First-principles data

Task: estimate the r2SCAN meta-GGA result for Mo4W2Nb (space group C2/m) (under uniaxial strain of +0.8% in the [001] direction).
Answer: average volume per atom 16.1 Å³/atom

Q: What does DFT (PBEsol) give for Sc3Fe2Ru6Ni (space group R-3m) (remark: doubtful)?
A: The density of states N(E) averaged over approximately EF ± 0.4 eV is 1.125 states/eV per atom.

Q: What does PET-OMAD-S (machine-learned potential) give for SrP (space group Fm-3m)?
A: The ΔHf is -0.61 eV/atom.

Q: What does PET-OMat-S (machine-learned potential) give for CaSr3O (space group Pm-3m) (remark: without LO-TO splitting)?
A: The highest phonon wavenumber at q = 0 (without LO–TO splitting) is 169 1/cm.

Task: estimate the r2SCAN meta-GGA result for Pt4Cu2Se3S3 (space group P3m1).
Answer: calculated energy band gap 0.00 eV

Task: estimate the DFT (PBEsol) result for MoTi (space group P4/nmm).
Answer: density of states N(E) averaged over approximately EF ± 0.2 eV 1.407 states/eV per atom and mean Fermi speed 3.241 10⁵ m/s

Q: What does HSE06 hybrid DFT give for NiPdBa2Sb2 (space group P-6m2) (remark: doubtful: the run may have ended in a false, metastable or unconverged electronic or spin state)?
A: The lowest Γ-point phonon frequency excluding acoustic modes (imaginary reported as negative) is -86.38 1/cm.

Q: What does EAM (force field) give for Ag5Cu4 (space group I4/mmm)?
A: The average volume per atom is 15.1 Å³/atom.